Calculated properties

intermetallic Li2Au4In3(3 1 0) (C2/m, no. 12) by DFT-r2SCAN => work function φ 4.12 eV
Ga2BaB2O7 (Cmcm, no. 63) by r2SCAN+rVV10 => E_f -2.61 eV atom⁻¹